Computed values

## Ru(0001)-(2×2) with 0.25 ML of O in hcp sites, surface Ru atom (bonded to 9 Ru, and to Cl of the adsorbate; 1.2 Å below the adsorbate-free surface's top heavy atom) beside intact adsorbed AlCl3, adsorbed at an areal density of 0.99/nm²
r²SCAN+rVV10 results
shortest Ru–Ru bond length: 2.58 Å
longest Ru–Ru bond length: 2.73 Å
surface–adsorbate Ru–Cl bond length: 2.49 Å